First-principles data

When Si on Al's site next to a vacancy of Al in alpha-Al2O3 (R-3c) (charge 0, spin 1, about C1 symmetry, nucleus: Al with 6 O at 1.82 to 1.99 Å, 1.94 Å from the atom with the most spin) is calculated with HSE06 hybrid DFT, the quadrupole coupling eQVzz/h of ²⁷Al is 3.48 MHz, the field-gradient asymmetry η is 0.47, the net spin on the atom (in its Voronoi cell) is -0.006 electrons, the net s spin on the atom (in its PAW sphere) is -0.003 electrons, the net p spin on the atom (in its PAW sphere) is -0.004 electrons and the net d spin on the atom (in its PAW sphere) is -0.001 electrons.